Computed values

r²SCAN run on ZnInGaO4 (R3m), Er on Ga's site, ordered model, neutral finished: on-site force constant of Er (softest direction) = 18.8 eV/Å², on-site force constant of Er (intermediate direction) = 23.5 eV/Å², on-site force constant of Er (stiffest direction) = 23.5 eV/Å²
transition-state theory on r²SCAN+rVV10 run on amorphous SiO₂ with 4.1 OH/nm², reaction MoOF4 → MoOF3* + F* at a full inhibitor layer of bis(dimethylamino)dimethylsilane (bound by SiMe2(NMe2)2 + H* → SiC4H12N* + C2H7N; 2.1 per nm²), less one molecule per cell,, 1.45 nm² cell, gas at 10 Pa (remark: not checked against measurements; one patch of a glass that a learned potential made; the product can fall back, so it assumes a further step that takes 1 s; the reference layer relaxed to a lower form; the slab has a lower form; with estimated vibrations) finished: log10 of the net rate per site in s⁻¹, ignoring competing reactions (250 °C) = -9.9, log10 of the net rate per site in s⁻¹, ignoring competing reactions (400 °C) = -8.0, log10 of the net rate per site in s⁻¹, ignoring competing reactions (550 °C) = -8.5
CCSD(T)//ωB97X-D3(BJ) run on ion-pair production in the gas phase (e + IF₅ → IF₄⁺ + F⁻ + e) (remark: not checked against measurements) finished: thermochemical threshold energy at 0 K = 10.10 eV
LAK on r²SCAN geometries run on amorphous In-Ga oxide (In:Ga = 1:1), O atom (bonded to 3 In; 3.51 Å from the defect) at an O vacancy (charge 0; the missing O was bonded to 3 In; nearest metals In at 1.7 Å, In at 1.9 Å, In at 2.6 Å, Ga at 3.4 Å and Ga at 3.5 Å) (remark: such values missed their lab check; a learned potential made the glass) finished: quadrupole coupling C_Q of ¹⁷O = 3.93 MHz
rev-vdW-DF2 run on clean W(110), ordered monolayer of the thiol C7H8S (R-SH → RS* + ½ H2, R = benzyl) (remark: this kind of calculation missed its lab check) finished: packing density with the lowest energy per molecule (out of 3.54, 4.04 and 4.72) = 3.54 molecules/nm²
ωB97M-V/SMD//B3LYP-D4 run on the second transition state in the aqueous oxidation of the Ga-Sb bond of Ga(OH)2(H2O)-SbH2 (a cluster model of GaSb) by H2O2, 3 further explicit waters, etchant at 1 mol/L, multistep oxidation; at this point: Ga-O forms, Sb-O forms, Ga-Sb breaks and O-O breaks (remark: probably too high, as this functional overestimates saddles with a long O-O bond) finished: Ga-Sb Wiberg bond order (bond to the leaving group) = 0.75, intrinsic atomic orbital charge on the central Ga = 1.05 e, intrinsic atomic orbital charge on the leaving Sb = 0.23 e, Ga-O Wiberg bond order (forming bond) = 0.04
ωB97M-V/SMD//B3LYP-D4 run on first intermediate in the aqueous oxidation of the Ge-H bond of GeF3-H by H2O2, 3 further explicit waters, etchant at 1 mol/L, multistep oxidation; at this point: adduct finished: Ge-H Wiberg bond order (bond to the leaving group) = 0.84, intrinsic atomic orbital charge on the central Ge = 1.57 e, intrinsic atomic orbital charge on the leaving H = -0.14 e
r²SCAN+rVV10//rev-vdW-DF2 run on Ta(NH)F₄* dissociation to Ta(NH)F₃* + F* over ε-TaN(101̄1) with N termination (remark: the same calculation in rev-vdW-DF2 missed its lab check; the barrier may be too low, as DFT didn't follow the whole path) finished: activation barrier from the adsorbed reactant = 0.18 eV
CCSD(T)//ωB97X-D3(BJ) run on dissociative electron capture by gaseous CCl₃O to give COCl₂ + Cl⁻, parent molecule: trichloromethoxy radical (remark: not checked against measurements) finished: thermochemical threshold energy at 0 K = -4.27 eV
GGA-PBEsol run on β-Si₃N₄(0001) with surface densities of 6.0 nm⁻² for NH₂ and 6.0 nm⁻² for NH, band of the rock of CH3 bonded to N (the 3rd highest in wavenumber of 4 such; 4 modes per cell) at the reacting site after the step N-H* + HfCp(NMe2)3 → N-Hf(C5H5)(NMe2)2* + HNMe2, 1.5 nm² cell (remark: not checked against measurements; the product may have lower forms) finished: infrared intensity (per cell, field normal to the surface) = 0.5 km/mol
harmonic transition-state theory on optB88-vdW//rev-vdW-DF2 run on reaction Ru(dmpd)2* → Ru(CH3C(CH)CHC(CH2)CH3)(dmpd)* + H* on Ru(0001) precovered with 3.8 NH per nm², 1.59 nm² cell, dmpd: 2,4-dimethylpentadienyl (remark: the same calculation in rev-vdW-DF2 missed its lab check on clean surfaces' barriers; the barrier may be too low, as DFT didn't follow the whole path; any barrier to entering the layer is left out; may be too fast, as any rise to the separated fragments isn't counted) finished: log10 of the reaction probability per collision from the gas (300 °C, if the layer doesn't block it) = -2.8
rev-vdW-DF2//r²SCAN+rVV10 run on clean Si(001)-2×1, strained by −3.0% in its plane, reaction Ge (second layer) + Si (top layer) → Ge (top layer) + Si (second layer) (direct exchange between the top two layers; the two bonded atoms swap places directly, with no adatom or vacancy to help), 2.22 nm² cell (remark: not checked against measurements; a bare dimer is flat rather than buckled in some state) finished: activation barrier = 1.11 eV, reverse barrier = 1.52 eV, overall barrier (largest rise from any state to a later one) = 1.11 eV
r²SCAN run on vacant N site near the interface of Si₃N₄ on both polar faces of Al₀.₂₅Ga₀.₇₅N, 3.7 Å into the amorphous Si3N4 from interface 2, the N face, (000-1), of Al0.25Ga0.75N against Si3N4, at a site bonded to 3 Si (remark: one site in one model; a metastable level in HSE06; includes a wider rearrangement of the stack; the carrier is trapped on other atoms nearby; not converged with the cell's size; the same calculation in HSE06 missed its lab check) finished: transition level above valence band of Al0.25Ga0.75N (+1/0) = 1.05 eV
r²SCAN+rVV10 run on SiH₃Cl adsorbed on the Ir(111)(2×2)-O surface with O in fcc hollows at 1/4 ML, coverage 0.98 per nm², intact (remark: at best metastable, as a reacted form is lower in r2SCAN+rVV10) finished: deformation energy of the surface = 0.05 eV, deformation energy of the adsorbate = 0.05 eV, interaction energy of the deformed adsorbate and surface = -0.83 eV, nonlocal dispersion term of the adsorption energy = -0.37 eV, zero-point energy change on adsorption = 0.02 eV, highest harmonic wavenumber of the adsorbate = 2298 cm-1
r²SCAN run on amorphous indium gallium zinc oxide with an atomic ratio of In:Ga:Zn = 2:1:1, 11 non-hydroxyl O atoms (those within 4 Å of the defect) at interstitial H (charge +1; as a hydroxyl; nearest metals Zn at 2.5 Å, In at 2.5 Å, In at 2.6 Å, Ga at 2.7 Å and In at 3.1 Å) (remark: not checked against measurements; a learned potential made the glass; without the cell's charged background, about 0.2 eV higher per unit of positive charge) finished: mean initial-state O 1s binding-energy shift (relative to the same atoms without the defect) = 0.08 eV
LAK on r²SCAN geometries run on amorphous indium gallium zinc oxide with an atomic ratio of In:Ga:Zn = 2:2:1, Ga atom (neighbours O at 1.82, 1.83, 1.85 and 1.96 Å; nearest metal Zn at 2.89 Å; 2.39 Å from the defect) at interstitial H (charge +1; as a hydroxyl; nearest metals Ga at 2.4 Å, Ga at 2.4 Å, In at 2.9 Å, In at 3.1 Å and Ga at 3.1 Å) (remark: such values missed their lab check; a learned potential made the glass) finished: quadrupole coupling C_Q of ⁷¹Ga = 26.5 MHz, field-gradient asymmetry η = 0.34
r²SCAN+rVV10 run on otherwise hydrogen-terminated Ge(110) surface, reaction SiH2CH3* → SiH* + CH4(g) (elimination from an adsorbed fragment; the group's CH3 leaves with one of its own H atoms) at two bonded surface atoms (Ge-SiH2CH3 and Ge-H), 1.36 nm² cell (remark: not checked against measurements) finished: activation barrier (from the start of the path) = 2.76 eV, reverse barrier (from the adsorbed products) = 1.07 eV
ωB97M-V/SMD//B3LYP-D4 run on second transition state in the aqueous cleavage of the Si-N bond of Si(NHSiH3)3-NH2 (a cluster model of silicon nitride) by HF with H3O⁺, 3 further explicit waters, etchant at 1 mol/L, its parts already together, associative path; at this point: H transfer finished: Si-N Wiberg bond order (bond to the leaving group) = 0.45, intrinsic atomic orbital charge on the central Si = 1.75 e, intrinsic atomic orbital charge on the leaving N = -0.77 e
ωB97M-V//ωB97X-D3(BJ) run on gaseous SiMe3(acac), name: (acetylacetonato)trimethylsilane (remark: not checked against measurements) finished: vertical ionization energy = 8.72 eV, adiabatic ionization energy (the cation is in loosely held pieces) = 7.19 eV, adiabatic electron affinity = 0.27 eV, anion vertical detachment energy = 0.91 eV
harmonic transition-state theory on r²SCAN+rVV10//rev-vdW-DF2 run on elementary step SiFN(CH₃)₂* + * → N(CH₃)₂* + SiF* on Si-terminated NbSi₂(101̄2) (remark: the same calculation in rev-vdW-DF2 missed its lab check on barriers; the barrier may be too low, as DFT didn't follow the whole path) finished: log10 of the forward rate constant in s⁻¹ (200 °C) = 9.2, log10 of the forward rate constant in s⁻¹ (300 °C) = 9.9, log10 of the forward rate constant in s⁻¹ (400 °C) = 10.4, log10 of the backward rate constant in s⁻¹ (300 °C, per site at unit coverages) = 6.4
ωB97M-V//ωB97X-D3(BJ) run on the gas-phase dissociative electron attachment e⁻ + ZnBr2 → ZnBr⁻ + Br (remark: not checked against measurements) finished: thermochemical threshold energy at 0 K = 1.54 eV
optB88-vdW//r²SCAN+rVV10 run on bare TiN(100), reaction Mo(PhEt)2 → C16H19Mo* + H* (by C-H scission, on the surface's metal atoms; Mo(PhEt)2 = bis(ethylbenzene)molybdenum) at a full inhibitor layer of butylphosphonic acid (bound by BuPO3H2 → PC4H10O3* + ½ H2; 5.6 per nm²), 1.78 nm² cell (remark: not checked against measurements; a surface atom is drawn up, over an unknown barrier; from a constrained structure, not a true saddle; its electronic state is in doubt) finished: transition-state energy (relative to the separated reactants) = 7.90 eV, activation barrier (from the adsorbed state) = 8.63 eV, shift of the transition-state energy by the inhibitor (inhibited less uninhibited surface, each at its best site) = 8.00 eV
PBEsol on rescaled r²SCAN geometries run on cubic cobalt disilicide (Fm3̄m), isolated 3.01 nm thick (110) slab, 16 atomic layers, 300 K, current along [1-10] (remark: not checked against measurements) finished: ballistic conductance per width (Fermi level shifted by -0.2 eV) = 30.2 G₀/nm, ballistic conductance per width (Fermi level shifted by -0.1 eV) = 28.6 G₀/nm, ballistic conductance per width (Fermi level shifted by +0.1 eV) = 26.3 G₀/nm, ballistic conductance per width (Fermi level shifted by +0.2 eV) = 24.5 G₀/nm
r²SCAN-D4//PBE0-D3(BJ) run on gas-phase reaction Al(N(CH3)2)Br2 → AlHBr2 + CH3NCH2 (remark: the same calculation in ωB97M-V missed its lab check on main-group barriers; the saddle lies below the separated products) finished: activation enthalpy at 298 K (one step) = 149.0 kJ/mol